With transition-state theory on optB88-vdW//r2SCAN+rVV10, we obtain for (tert-butylimido)tris(dimethylamido)tantalum adsorbed on a full inhibitor layer of aniline (bound by aniline → C6H6N* + ½ H2; 1.9 per nm²) on Ru (0001), bare (1.57 nm² cell, gas at 10 Pa) (remark: not checked against measurements; with estimated vibrations) a log10(equilibrium coverage) of the molecularly adsorbed species at 250 °C, as a fraction of sites and with reactions neglected of -4.6.
With transition-state theory on optB88-vdW//r2SCAN+rVV10, we obtain for methoxo(methyl)bis(methylcyclopentadienyl)hafnium adsorbed on a full inhibitor layer of butanal (bound by butanal → C4H8O*; 0.9 per nm²) on amorphous Si₃N₄ surface with 4.3 NH₂ nm⁻² and 4.3 NH nm⁻² (1.16 nm² cell, gas at 10 Pa) (remark: not checked against measurements; one patch of a glass that a learned potential made; the slab has a lower form; with estimated vibrations) a log10(equilibrium coverage) of the molecularly adsorbed species at 250 °C, as a fraction of sites and with reactions neglected of -2.3.
With transition-state theory on r2SCAN+rVV10, we obtain for iodoethane adsorbed on amorphous Al₂O₃ with 7.2 OH per 100 Å² of surface (1.11 nm² cell, gas at 10 Pa) (remark: not checked against measurements; one patch of a glass that a learned potential made; the slab has a lower form) a log10(equilibrium coverage) of the molecularly adsorbed species at 250 °C, as a fraction of sites and with reactions neglected of -6.9.
Calculations on HfCl4 adsorbed on a full inhibitor layer of pyrrole (bound by pyrrole + OH* → C4H4N* + H2O; 3.3 per nm²), less one molecule per cell, on amorphous HfO₂ with 6.7 OH per 100 Å² of surface (1.19 nm² cell, gas at 10 Pa) with transition-state theory on r2SCAN+rVV10 (remark: not checked against measurements; one patch of a glass that a learned potential made; with estimated vibrations) yield a log10(equilibrium coverage) of the molecularly adsorbed species at 250 °C, as a fraction of sites and with reactions neglected of 0.0.
With transition-state theory on rev-vdW-DF2//r2SCAN+rVV10, we obtain for MoO2Cl2 adsorbed on a full inhibitor layer of HCOOH (bound by HCOOH → CHO2* + ½ H2; 7.2 per nm²), less one molecule per cell, on Mo (110), bare (1.54 nm² cell, gas at 10 Pa) (remark: not checked against measurements; with estimated vibrations) a log10(equilibrium coverage) of the molecularly adsorbed species at 400 °C, as a fraction of sites and with reactions neglected of -2.1.
Calculations on MoO2Cl2 adsorbed on a full inhibitor layer of (3-aminopropyl)triethoxysilane (bound by APTES + H* → SiC7H18NO2* + C2H6O; 1.4 per nm²), less one molecule per cell, on amorphous SiO₂ with 4.1 OH per 100 Å² of surface (1.45 nm² cell, gas at 10 Pa) with transition-state theory on r2SCAN+rVV10 (remark: not checked against measurements; one patch of a glass that a learned potential made; the slab has a lower form; with estimated vibrations) yield a log10(equilibrium coverage) of the molecularly adsorbed species at 400 °C, as a fraction of sites and with reactions neglected of -5.1.
Calculations on (2,4-dimethylpentadienyl)(ethylcyclopentadienyl)ruthenium adsorbed on a full inhibitor layer of acetylacetone (enol) (bound by Hacac → C5H7O2* + ½ H2; 3.4 per nm²) on bare TiN(100) (1.78 nm² cell, gas at 10 Pa) with transition-state theory on r2SCAN+rVV10 (remark: not checked against measurements; its electronic state is in doubt; with estimated vibrations) yield a log10(equilibrium coverage) of the molecularly adsorbed species at 250 °C, as a fraction of sites and with reactions neglected of -10.0.
Calculations on Mo(CO)6 adsorbed on a full inhibitor layer of butyltrihydroxysilane (bound by Si(nBu)(OH)3 → SiC4H11O3* + ½ H2; 5.4 per nm²) on bare W(110) (1.48 nm² cell, gas at 10 Pa) with transition-state theory on optB88-vdW//r2SCAN+rVV10 (remark: not checked against measurements; with estimated vibrations) yield a log10(equilibrium coverage) of the molecularly adsorbed species at 250 °C, as a fraction of sites and with reactions neglected of -7.9.
Calculations on methylsilane adsorbed on a-Si₂N₂O with mixed termination (1.7 NH₂ + 3.4 OH + 3.4 NH per nm²) (1.18 nm² cell, gas at 10 Pa) with transition-state theory on HSE06-D3(BJ)//r2SCAN+rVV10 (remark: not checked against measurements; one patch of a glass that a learned potential made; the slab has a lower form) yield a log10(equilibrium coverage) of the molecularly adsorbed species at 250 °C, as a fraction of sites and with reactions neglected of -7.0.
Calculations on tricarbonyl(trimethylenemethane)ruthenium adsorbed on a full inhibitor layer of aniline (bound by aniline + OH* → C6H6N* + H2O; 2.3 per nm²), less one molecule per cell, on hydroxylated monoclinic ZrO2(-111), with 4.5 bridging OH per nm² (1.33 nm² cell, gas at 10 Pa) with transition-state theory on rev-vdW-DF2//r2SCAN+rVV10 (remark: not checked against measurements; with estimated vibrations) yield a log10(equilibrium coverage) of the molecularly adsorbed species at 250 °C, as a fraction of sites and with reactions neglected of -5.4.